{"compound": "amorphous SiO₂ surface with 1.4 free OH/nm²", "system": "etch step (*O)3SiF + H2O(g) → (*O)2SiF(OH) + *OH (H2O breaking the Si-O back bond), at the silicon atom that originally has one 1.58 Å Si-F bond and 1.62, 1.64 and 1.66 Å Si-O bonds, losing the 1.66 Å bond, 1.45 nm² per cell", "method": "transition-state theory on HSE06-D3(BJ)//r2SCAN+rVV10", "remark": "r2SCAN+rVV10 missed its lab check on barriers; a higher saddle may lie on the way; one patch of a glass that a learned potential made; one site of one small amorphous model; the surface is metastable, as it has a lower form", "decadic logarithm of the barrier-crossing frequency per vacant site in s⁻¹ from the gas at 1 Torr and 250 °C": 1.2, "decadic logarithm of the barrier-crossing frequency per vacant site in s⁻¹ from the gas at 1 Torr and 600 °C": 1.5, "log10 of the rate constant in s⁻¹ for passage from the adsorbed state through the TS at 25 °C": 0.7, "log10 of the rate constant in s⁻¹ for passage from the adsorbed state through the TS at 250 °C": 5.4, "log10 of the rate constant in s⁻¹ for passage from the adsorbed state through the TS at 600 °C": 7.9}
{"compound": "t-Hf₀.₅Zr₀.₅O₂:Yb (P42/nmc) with 18.8% Yb on the cation sublattice and 4.69% charge-compensating V_O on the O sublattice", "system": "zero stress, one Hf₁₃Zr₁₃Yb₆O₆₁ special quasirandom structure (SQS)", "method": "r2SCAN", "remark": "the same calculation in r2SCAN+rVV10 missed its lab check; the polar phase is strongly distorted; the tetragonal cell has distorted in this method; nearer to cubic than to tetragonal", "energy referenced to the polar Pca21 structure [meV per formula unit]": -42.1}
{"compound": "reaction in water from reactants SiF₂(NH₂)(NHSiH₃) and H₃PO₄ to products SiH₃(NH₂) and SiF₂(NH₂)(OP(O)(OH)₂)", "system": "in pure water, 1 M undissociated molecules, continuum solvation only", "method": "r2SCAN-D4/SMD//B3LYP-D4", "remark": "checked against only a few measurements", "free-energy change ΔG from reactants to products at 25 °C [kJ mol⁻¹]": -21.5}
{"compound": "reaction CH₃C(C)C(CH)CH₃* → CH₃C(C)CCH₃* + CH* on Ru/Si-terminated CsCl-type RuSi(110)", "method": "harmonic transition-state theory on r2SCAN+rVV10//rev-vdW-DF2", "remark": "the same calculation in rev-vdW-DF2 missed its lab check on barriers", "lg(k_fwd/s⁻¹) at 200 °C": -2.0, "lg(k_fwd/s⁻¹) at 300 °C": 0.8, "lg(k_fwd/s⁻¹) at 400 °C": 2.7, "base-10 logarithm of the per-site reverse rate constant in s⁻¹ at 300 °C and unit coverages": 4.5}
{"compound": "a free-standing (100) film of 6 cation layers cut from polar orthorhombic (Pca21) HfO2", "system": "polar axis c, at +3% biaxial strain, bare", "method": "LDA on r2SCAN+rVV10 geometries", "remark": "not checked against measurements", "energy of the bulk counterpart under the same strain above the strain-free bulk P21/c phase [meV per cation]": 172.0}
{"compound": "the reaction MoF6* + B* → MoF5* + BF* on Mo(110)", "method": "RPBE//rev-vdW-DF2", "remark": "an adsorbed state has a lower form, perhaps behind a barrier; further bonds break past the saddle", "activation barrier with respect to the separately adsorbed reactants [eV]": 0.62}
{"compound": "bare W(110)", "system": "HfI4 adsorbed on a full inhibitor layer of butanethiol (bound by BuSH → C4H9* + S* + ½ H2; 2.7 per nm²), less one molecule per cell,, 1.48 nm² cell, gas at 10 Pa", "method": "transition-state theory on r2SCAN+rVV10", "remark": "not checked against measurements; with estimated vibrations", "base-10 logarithm of the equilibrium fractional coverage of the intact adsorbate at 250 °C, without reactions": 0.0}
{"compound": "Cr–Rh pair (neutral atoms, isolated)", "system": "spin-polarized (unrestricted), lowest state found", "method": "scalar-relativistic r2SCAN", "number of spin-up minus spin-down electrons with the atoms 0.25 Å apart": 1, "number of spin-up minus spin-down electrons with the atoms 0.3 Å apart": 1, "number of spin-up minus spin-down electrons with the atoms 0.35 Å apart": 1, "number of spin-up minus spin-down electrons with the atoms 0.4 Å apart": 1, "number of spin-up minus spin-down electrons with the atoms 0.45 Å apart": 1, "number of spin-up minus spin-down electrons with the atoms 0.5 Å apart": 1}